DFT results

vacuum-separated HfO2 (101) slab containing 2 cation planes and constructed from the tetragonal structure (space group P42/nmc), planes indexed using lattice constants 3.6, 3.6, 5.2 Å, after adsorption of 4 H2O on each face of the 45 Å² cell by HSE06 on r²SCAN+rVV10 geometries (remark: the same calculation in r2SCAN+rVV10 missed its lab check; it may have no barrier to the lower form; only metastable) → surface energy (mean of both faces, relative to the crystal and free H2O at 0 K) -0.22 J/m², energy change from the bare film (per H2O taken up, negative if favorable) -0.945 eV
a free-standing (111) film of 5 cation layers cut from monoclinic (P21/c) ZrO2, at +3% biaxial strain, bare by r²SCAN+rVV10 (remark: not checked against measurements) → surface energy (mean of both faces, relative to the equally strained crystal) 1.64 J/m², energy relative to the bulk monoclinic (P21/c) phase without strain 593.8 meV per cation, energy of the equally strained crystal that it was cut from relative to the bulk monoclinic (P21/c) phase without strain 56.5 meV per cation, magnitude of the difference between its faces' vacuum levels 0.00 eV